First-principles data

According to optB86b-vdW, Pt3S4 in R-3m, no. 166 has an E_form of -0.3 eV/atom. According to r2SCAN+U, Li4Mo3O8 in C2 has a calculated VBM–CBM gap of 1.4 eV. According to DFT (LDA), the (111) surface of MoCr3 in Cmcm (no spin) has a surface energy of 3.6 J/m2. At the DFT-r2SCAN level, SrRh4Si3 in P4/mmm, no. 123 shows an E_form of -0.9 eV/atom.